DFT results

r²SCAN run on Mg₂CdZnO₄ in No. 6, (001)-plane biaxial strain: +1.6%, cell clamped out of plane finished: calculated E_gap = 1.7 eV
r²SCAN run on diamond cubic Sn, uniaxial [111] strain of +1.5% finished: calculated E_gap = 0.0 eV; vs lab value: unstrained Sn (α, Fd-3m): band gap 0.0 eV (300 K)
r²SCAN run on Zr₂HfS₆ in No. 164 (remark: doubtful: the gap is so narrow that the bands may be crossed or inverted) finished: calculated E_gap = 0.1 eV
PBEsol run on GeSiO₃ in No. 38 finished: calculated E_gap = 2.7 eV
HSEsol run on Ge₂V₂Te₅ in No. 164 finished: calculated E_gap = 0.0 eV
PBEsol run on NaAgB₂Se₄ in No. 97 finished: calculated E_gap = 0.6 eV
GW (G0W0@PBE) run on Na3As-type Na₃Sb, at 8 GPa finished: calculated E_gap = 1.9 eV; vs lab value: Na3Sb (hexagonal, P63/mmc): band gap 1.1 eV (n-type photocathode)
r²SCAN run on C40 VSi₂ in No. 181, uniaxial [112̄0] strain of -3% finished: calculated E_gap = 0.0 eV; vs lab value: unstrained VSi2 (P6222): band gap 0 eV (a metal, no gap)
GW (G0W0@PBE) run on 2H-SnS₂ finished: calculated E_gap = 2.1 eV; vs lab value: band gap 2.1 eV (n-type)
PBEsol run on Ta₂W₃MoN₆ in No. 38, uniaxial [010] strain of +1.5% finished: calculated E_gap = 0.0 eV
GW (G0W0@PBEsol) run on K₃As in No. 225, +2% (110) biaxial strain finished: calculated E_gap = 1.1 eV
HSE06@PBE run on MgZnSi₂As₄ in No. 82 finished: calculated E_gap = 1.8 eV
PBE0 run on Ba2TiSnO6 in Fm-3m, +0.8% biaxial strain in the (001) plane finished: calculated E_gap = 5.2 eV
WC run on Co4HfZrSi4 in C2/m, +1.5% uniaxial strain along [001] finished: calculated E_gap = 0.0 eV
r²SCAN run on SnGe₅Si₂ in No. 160, (0001)-plane biaxial strain: +1.5%, cell clamped out of plane finished: calculated E_gap = 0.0 eV
PBE0 run on Pb₇SnS₄Se₄ in No. 65, -1% (100) biaxial strain finished: calculated E_gap = 0.0 eV
PBE run on Nb₂SeC in No. 44 finished: calculated E_gap = 0.0 eV
HSE03 run on Sr₂ZrTiO₆ in No. 87, +1% [001] uniaxial strain, lateral dimensions fixed finished: calculated E_gap = 3.9 eV
mBJ run on H2CdSnO4 in Pm finished: calculated E_gap = 2.9 eV
HSE06@PBE run on WRe2S3Se3, sheet, +2% biaxial strain in its plane finished: calculated E_gap = 0.9 eV
optB86b-vdW run on MnFeAl₂ in No. 123, -1.5% [100] uniaxial strain, lateral dimensions fixed finished: calculated E_gap = 0.0 eV
HSE06@PBE run on ZrSi₂O₆ in No. 21 finished: calculated E_gap = 6.8 eV
r²SCAN run on LaSi₂TaO₈ in No. 119, at 5 GPa finished: calculated E_gap = 3.5 eV
GW (G0W0@PBE) run on Al₂SeS in No. 187, -0.75% (0001) biaxial strain finished: calculated E_gap = 2.2 eV